## low-density amorphous InGaZnO4 (5.24 g/cm³), O atom (bonded to 2 In and 1 Zn at 1.91 to 2.09 Å), sample 5, generated by quenching, no defect introduced
LAK on r2SCAN geometries results
remark: such values missed their lab check; a learned potential made the glass
¹⁷O quadrupole coupling constant (C_Q): 2.88 MHz

## near-interfacial H_i defect in an a-Hf0.5Zr0.5O2/a-SiO2 stack, depth of 4.5 Å in amorphous Hf0.5Zr0.5O2 from interface 1, 1 O neighbor(s) in charge state +2, 1 Hf and 1 Zr neighbor(s) in charge state -2, EF = E_VBM of a-Hf0.5Zr0.5O2, referenced to molecular H2
HSE06 hybrid DFT results
remark: one site in one model; not checked against measurements
E^f (q = +2): -3.85 eV
E^f (q = +1): -3.61 eV
E^f (q = -2): 9.44 eV

## amorphous SiO2 with 4.1 OH per nm², reaction O-H* + CoCp2 → O-Co(C5H5)* + CpH (CoCp2 = bis(cyclopentadienyl)cobalt), 1.45 nm² cell, gas at 10 Pa
transition-state theory on optB88-vdW//r2SCAN+rVV10 results
remark: r2SCAN+rVV10 missed its lab check on sticking probabilities; a spin crossing wasn't calculated; its electronic state is in doubt; one patch of a glass that a learned potential made; other bonds change too; the slab has a lower form
log10 of the net rate per site in s⁻¹ at 150 °C, for this reaction in the absence of competing ones: -2.9
log10 of the net rate per site in s⁻¹ at 250 °C, for this reaction in the absence of competing ones: -1.4
log10 of the net rate per site in s⁻¹ at 350 °C, for this reaction in the absence of competing ones: -0.4
log10 of the net rate per site in s⁻¹ at 450 °C, for this reaction in the absence of competing ones: 0.2

## C2H5 transfer from adsorbed Al(Me-amd)(C2H5) to the Al/Co-terminated CoAl(110) surface to form adsorbed Al(Me-amd), Me-amd: N,N'-dimethylacetamidinate
harmonic transition-state theory on r2SCAN+rVV10//rev-vdW-DF2 results
remark: the same calculation in rev-vdW-DF2 missed its lab check on barriers; the slab's lower magnetic state isn't used
log10(kf/s⁻¹) at 200 °C: 11.1
log10(kf/s⁻¹) at 300 °C: 11.6
log10(kf/s⁻¹) at 400 °C: 11.9
log₁₀(k_−1/s⁻¹), reverse step, per site with θ = 1 for each reacting adsorbate, T = 300 °C: 7.2

## cubic CdSr (Pm-3m), r2SCAN lattice parameters and atomic positions
r2SCAN + Boltzmann transport with a constant relaxation time results
remark: this method missed its lab check on Hall coefficients for a constant mean free path
295 K ordinary Hall coeff. (low field, − for electrons, + for holes): 0.409 ×10⁻¹⁰ m³/C

## H12Si108 model of a-Si:H with 10% H, one NH3 molecule, at the minimum-energy site of one simulation cell, centre 2.64 Å from the closest atom of the guest-free glass, closest contact H···H = 1.87 Å
rev-vdW-DF2 on r2SCAN+rVV10 geometries results
remark: not checked against measurements; a learned potential made the glass; bonds of the glass change; counted from a lower form of the glass
binding energy of the dissolved species in the host (free gas as zero, negative if bound): -1.02 eV

## adsorbed cyclo-CH2CH2CH2CH2CHCH on the (111) surface of molybdenum
rev-vdW-DF2 results
remark: this method missed its lab check
adsorbate binding energy (negative = attractive): -1.61 eV
reaction energy of formation from gaseous CH4 and gaseous H2: 3.62 eV

## gas-phase ion-pair formation e⁻ + Zr(vinyl)Cl3 → Zr(vinyl)Cl2⁺ + Cl⁻ + e⁻
r2SCAN-D4//ωB97X-D3(BJ) results
remark: not checked against measurements
thermochemical threshold Eth(0 K): 8.35 eV

## the gas-phase dissociative electron attachment e⁻ + Ru(NH2)2 → Ru(NH2)⁻ + NH2
CCSD(T)//ωB97X-D3(BJ) results
remark: not checked against measurements; a ground state's spin is unsure
thermochemical threshold Eth(0 K): 2.32 eV

## the gas-phase dissociative electron attachment e⁻ + Se(tBu)Cl → Se(tBu) + Cl⁻
PBE0-D3(BJ)//ωB97X-D3(BJ) results
remark: not checked against measurements
thermochemical threshold Eth(0 K): -0.73 eV

## single Ir adatom on the Ir(110) surface
transition-state theory on r2SCAN+rVV10 with PBEsol's prefactor results
remark: this method missed its lab check on barriers; the program warned about an electronic state; the slab's magnetism may be an artefact
surface-diffusion hop rate per path, lowest-barrier direction, 25 °C: 1.1e-06 s⁻¹
surface-diffusion hop rate per path, lowest-barrier direction, 100 °C: 0.0046 s⁻¹
surface-diffusion hop rate per path, lowest-barrier direction, 250 °C: 59 s⁻¹
surface-diffusion hop rate per path, lowest-barrier direction, 400 °C: 11000 s⁻¹

## clean Si(001)-(2×1) surface, reaction Ge2H6(g) → Ge2H5* + H* (dissociative adsorption) at neighbouring atoms of two dimers in one row (bare Si and bare Si), 2.36 nm² simulation cell
transition-state theory on r2SCAN+rVV10 results
remark: this method missed its lab check on barriers
log10 of the surface reaction rate constant in s⁻¹, starting from the adsorbed state, at 1000 °C: 11.2

## Ga-Zn-O in the amorphous phase (Ga:Zn at. ratio 1:1), O atom (neighbours Ga at 1.86 Å (which has 3 O), Ga at 1.88 Å (4 O), Zn at 1.95 Å (4 O); 3.01 Å from the defect) at an O vacancy (charge +1; the missing O was bonded to 1 Ga and 2 Zn; nearest metals Ga at 1.6 Å, Zn at 1.8 Å, Zn at 2.3 Å, Ga at 3.1 Å and Ga at 3.5 Å)
HSE06 on r2SCAN geometries results
remark: not checked against measurements; a learned potential made the glass; this form is never the stable one in HSE06
¹⁷O Fermi contact term: -35.3 MHz
principal ¹⁷O hyperfine coupling constant of smallest magnitude: -17.5 MHz
¹⁷O hyperfine tensor eigenvalue of second-largest magnitude: -17.8 MHz
principal ¹⁷O HFCC (largest in magnitude): -70.5 MHz

## gas-phase dissociative electron attachment e⁻ + InCl2(OEt) → InCl2⁻ + OEt
PBE0-D3(BJ)//ωB97X-D3(BJ) results
remark: not checked against measurements; a structure keeps a stray imaginary mode
thermochemical threshold Eth(0 K): -0.54 eV

## neutral C atom interacting with a neutral Pb atom in vacuum, state: lowest found, ratio: interaction energy / unscreened nuclear repulsion energy
scalar-relativistic r2SCAN results
remark: not checked against measurements
ratio of the interatomic potential to the unscreened nuclear Coulomb repulsion at 0.5 Å: 0.0571
ratio of the interatomic potential to the unscreened nuclear Coulomb repulsion at 0.6 Å: 0.0386
ratio of the interatomic potential to the unscreened nuclear Coulomb repulsion at 0.7 Å: 0.0262

## gaseous Mo(NtBu)Cl, name: (tert-butylimido)chloromolybdenum
binary-encounter-Bethe (BEB) theory on Hartree-Fock orbitals with an ωB97M-V threshold results
remark: not checked against measurements; Hartree-Fock's electronic state may differ from DFT's
Maxwellian electron-impact ionization rate coefficient at Te = 2 eV: 5.7e-16 m³/s
Maxwellian electron-impact ionization rate coefficient at Te = 3 eV: 4.2e-15 m³/s
Maxwellian electron-impact ionization rate coefficient at Te = 5 eV: 2.6e-14 m³/s
Maxwellian electron-impact ionization rate coefficient at Te = 10 eV: 1.4e-13 m³/s

## surface reaction Al(N(CH3)2)Cl(ads) → AlCl(ads) + N(CH3)2(ads) on Al3Sc(111) with Al/Sc termination
harmonic transition-state theory on RPBE//rev-vdW-DF2 results
log10(kf/s⁻¹) at 200 °C: 7.5
log10(kf/s⁻¹) at 300 °C: 8.5
log10(kf/s⁻¹) at 400 °C: 9.2
log₁₀(k_−1/s⁻¹), reverse step, per site with θ = 1 for each reacting adsorbate, T = 300 °C: 10.9

## α-Al2O3(0001), hydroxylated, 15.3 bridging OH groups/nm², reaction O-H* + SiH3(NiPr2) → O-SiH3* + HNiPr2 (first ligand exchange), 1.37 nm² simulation cell
RPBE//r2SCAN+rVV10 results
remark: not checked against measurements
adsorption energy before reaction (negative if bound): 0.50 eV
energy of reaction between isolated reactants and isolated products: -0.29 eV
overall reaction energy at the best site found, separated reactants to separated products: -0.52 eV
reaction energy from separated reactants to adsorbed products, before desorption: 0.14 eV
energy of desorption of the gaseous product: -0.43 eV

## loss of one Br atom from adsorbed Al(C2H5)Br2 to the surface, forming Al(C2H5)Br* and Br*, on Al-terminated Al3Ti(110)
harmonic transition-state theory on r2SCAN+rVV10//rev-vdW-DF2 results
remark: the same calculation in rev-vdW-DF2 missed its lab check on barriers
log10(kf/s⁻¹) at 200 °C: 11.3
log10(kf/s⁻¹) at 300 °C: 11.5
log10(kf/s⁻¹) at 400 °C: 11.7
log₁₀(k_−1/s⁻¹), reverse step, per site with θ = 1 for each reacting adsorbate, T = 300 °C: 12.1
base-10 logarithm of the reactive sticking coefficient at 300 °C: 0.0

## monoclinic HfO2 (P21/c), interstitial Au, net spin 1 μB at charge +2 and 0 μB at charge +1
HSE06 hybrid DFT results
remark: one charge is never the lowest (negative U); such energies were too low in their lab check
vertical optical emission energy, conduction band to defect, charge +2 before capture: 1.88 eV
vertical absorption energy for exciting an electron from the defect at charge +1 to the conduction band: 5.38 eV

## Σ51 (117)[1-10] symmetric tilt grain boundary in rock-salt HfN
RPBE results
remark: not checked against measurements; the cut leaves faces that lie above the crystal's plain ones; may depend on the cell's size
ideal work of separation: 1.97 J/m^2

## coherent, periodic multilayer of rock-salt-type MgO and BeO with layers parallel to (110), 3 and 1 cation planes in turn, stress-free, space group Pm, pseudocubic axes a ≤ b
DFT-LDA results
remark: not checked against measurements
a: 4.091 Å
b: 4.091 Å
c-axis length: 4.206 Å
V per formula unit: 17.58 Å³
largest deviation of α, β or γ from 90°: 1.5 °

## rock salt zirconium monophosphide, r2SCAN lattice parameters and atomic positions
r2SCAN + Boltzmann transport with a constant relaxation time results
remark: this method missed its lab check on Hall coefficients for a constant mean free path
295 K ordinary Hall coeff. (low field, − for electrons, + for holes): -2.07 ×10⁻¹⁰ m³/C

## orthorhombic titanium disilicide (TiSi2) (Cmcm), freestanding (110) thin film (t = 0.46 nm), 8-layer slab, Si-terminated on both sides, outermost Si–Si interlayer spacing 0.40 Å before relaxation, transport along [1-10] at 300 K
PBEsol on rescaled r2SCAN geometries results
remark: not checked against measurements
width-normalized ballistic conductance: 4.05 G₀/nm
ballistic Landauer conductance per cross-sectional area G/A: 0.694 ×10¹⁵ S/m²
ballistic conductance per unit area relative to bulk: 2.76
conductivity normalised by its bulk value at the same constant τ: 2.46